{"formula": "NbV₃O₈", "sg": "Pm, No. 6", "case": "neutral O monovacancy (site 8 of 8), 24 atoms/cell", "xc": "DFT-PBEsol", "average outward displacement of the defect's nearest neighbors [angstrom]": 0.023, "largest displacement magnitude among host-lattice atoms [angstrom]": 0.136}